formula; space group; system; method; remark; result
β-silicon nitride; #176; silicon self-interstitial, total spin moment of 1 μB in the +3 charge state and 0 μB in the +2 charge state, with a metastable structure in the +2 charge state; DD-r2SCAN + one-dimensional multiphonon theory with HSE06 coupling; "the repulsion is overstated; such values missed their lab check badly, and real capture can be far faster"; σp (direct multiphonon, 300 K, q = +2) 1.3e-23 cm²
β-Ga2O3; C2/m; Mg on Ga's site, on the Ga site with 6 O neighbours at a mean 2.00 Å, net spin 1 μB at charge 0 and 0 μB at charge -1; HSE06 + one-dimensional multiphonon theory; "the carrier changes its orbital on the way; the host also self-traps holes; this level is far from its measurements; from an extrapolated curve; near or past the s-wave limit, so it only shows fast capture; such values missed their lab check badly, and real capture can be far faster"; "σp (direct multiphonon, 300 K, q = -1) 1.1e-12 cm²; σp (direct multiphonon, 150 K, q = -1) 2.1e-12 cm²; σp (direct multiphonon, 450 K, q = -1) 6.9e-13 cm²; Cp (300 K, direct multiphonon capture, defect charge q = -1 before capture) 6.4e-06 cm³/s; local Arrhenius activation energy of the cross-section for capturing a hole at charge -1, near 300 K -0.03 eV"